DFT results

1. monoclinic Zr2Si3Ge [Pm]: DFT (PBE) DOS within ~0.4 eV of EF 0.257 states/eV per atom
2. trigonal TiNbC [P3m1], (11-20) facet, 6.2 Å film: DFT (PBE) DOS within ~0.2 eV of EF 0.878 states/eV per atom